When Zn on Si's site in Si2CN4 in Aea2 is calculated with HSE06 (remark: this charge state isn't settled), the distance from the Zn atom to its nearest neighbour, N (charge -4) is 1.94 Å and the displacement of the Zn atom from the lattice site (charge -4) is 0.17 Å.
When interstitial Zn in Al7BN8 in Cm (an ordered alloy) is calculated with DD-RSH-CAM (remark: the guest may have taken a host atom's site; this charge state isn't settled), the distance from the Zn atom to its nearest neighbour, N (charge 0) is 1.96 Å.